1. Sb2Te3 (antimony(III) telluride) [R-3m], tetradymite structure, (0001) shear plane, [1-100] shear direction, other stress components relaxed: r2SCAN+rVV10 minimum eigenvalue of the acoustic tensor at 4.4% shear strain 3.1 GPa
2. W5Si3 (pentatungsten trisilicide) [I4/mcm], W5Si3 structure, sheared on the (010) plane in the [001] direction, all other stresses zero: r2SCAN minimum eigenvalue of the acoustic tensor at 21% shear strain 7.0 GPa
3. CoFe [Pm-3m], in shear on (110) along [001], other stresses relaxed: PBEsol minimum eigenvalue of the acoustic tensor at 14% shear strain 26.5 GPa, minimum eigenvalue of the acoustic tensor at 17.5% shear strain 13.7 GPa
4. Cu3Sn [Pmmn], D0a, cell axes b < c < a, (010) plane sheared toward [100], stress-free in all other components: r2SCAN minimum eigenvalue of the acoustic tensor at 14% shear strain 6.8 GPa
5. MoP [P-6m2], WC-type structure, in shear on (0001) along [2-1-10], other stresses relaxed: r2SCAN minimum eigenvalue of the acoustic tensor at 14% shear strain 93.6 GPa, minimum eigenvalue of the acoustic tensor at 21% shear strain 6.9 GPa
6. SiC [F-43m], in uniaxial strain normal to (100), lateral lattice held: r2SCAN ρv² of the slowest elastic wave at 21% elongation 53.0 GPa, ρv² of the slowest elastic wave at 30% elongation 24.9 GPa
7. HfS2 (hafnium disulphide) [P-3m1], 1T, tension along [0001], other stresses relaxed: r2SCAN+rVV10 ρv² of the slowest elastic wave at 8.8% elongation 1.4 GPa
8. RuSi [Pm-3m], under a constant hydrostatic pressure of 4 GPa, in tension along [100], other stresses relaxed, stress and strain counted from the hydrostatic state: r2SCAN (remark: past the first instability in r2SCAN) ρv² of the slowest elastic wave at 8.8% elongation 41.1 GPa, ρv² of the slowest elastic wave at 10% elongation 24.1 GPa
9. C (carbon) [P6_3/mmc], graphite-like structure, under pure shear stress on (10-10) along [-12-10]: r2SCAN+rVV10 (remark: past the first instability in r2SCAN+rVV10) minimum eigenvalue of the acoustic tensor at 1.4% shear strain -2.0 GPa, minimum eigenvalue of the acoustic tensor at 3.5% shear strain -11.8 GPa, minimum eigenvalue of the acoustic tensor at 7% shear strain -28.2 GPa, minimum eigenvalue of the acoustic tensor at 14% shear strain -59.8 GPa, minimum eigenvalue of the acoustic tensor at 21% shear strain -87.8 GPa, minimum eigenvalue of the acoustic tensor at 28% shear strain -105.0 GPa
10. NiAl [Pm-3m], in tension along [210], other stresses relaxed: r2SCAN ρv² of the slowest elastic wave at 22.5% elongation 28.9 GPa, ρv² of the slowest elastic wave at 27.5% elongation 10.5 GPa
11. ZrN (zirconium mononitride) [Fm-3m], tensile loading in the [110] direction, uniaxial stress state: r2SCAN (remark: past the first instability in r2SCAN) ρv² of the slowest elastic wave at 22.5% elongation 8.8 GPa, ρv² of the slowest elastic wave at 25% elongation 1.6 GPa
12. NiSi2 (nickel disilicide) [Fm-3m], fluorite lattice, pulled along [111], free to deform laterally and in shear: r2SCAN ρv² of the slowest elastic wave at 17.5% elongation 18.3 GPa, ρv² of the slowest elastic wave at 25% elongation 15.6 GPa
13. NiGe [Pnma], MnP-type structure, axes b < a < c, in tension along [010], other stresses relaxed: r2SCAN ρv² of the slowest elastic wave at 11.2% elongation 24.2 GPa
14. Ge (germanium) [P6_3/mmc], hexagonal-diamond structure, in tension along [0001], other stresses relaxed: r2SCAN ρv² of the slowest elastic wave at 15% elongation 14.2 GPa